{"formula": "gas-phase dissociation Te(tBu)Cl → TeCl + tBu", "xc": "ωB97M-V//ωB97X-D3(BJ)", "remark": "not checked against measurements", "bond dissociation energy at 0 K [eV]": 2.05}
{"formula": "the gas-phase dissociation Hf(NHMe)(NMe2)3 → Hf(NMe2)3 + NHMe", "xc": "PBE0-D3(BJ)//ωB97X-D3(BJ)", "remark": "not checked against measurements", "bond dissociation energy at 0 K [eV]": 4.15}
{"formula": "the gas-phase dissociation NbCl5(thf) → NbCl5 + THF", "case": "thf: tetrahydrofuran", "xc": "PBE0-D3(BJ)//ωB97X-D3(BJ)", "remark": "not checked against measurements", "bond dissociation energy at 0 K [eV]": 0.92}
{"formula": "gas-phase dissociation As(NEt2)2(OH) → As(NEt2)(OH) + NEt2", "xc": "PBE0-D3(BJ)//ωB97X-D3(BJ)", "remark": "not checked against measurements", "bond dissociation energy at 0 K [eV]": 2.36}